{"compound": "monoclinic Mo3Nb2TaW3", "space_group": "Cm", "method": "r2SCAN+D3(BJ)", "remark": "doubtful: it includes the strain energy of another functional's geometry", "excess enthalpy over a mechanical mixture of C2/m Nb2TaW6 and C2/m Nb2TaMo6 [meV atom⁻¹]": -1.406}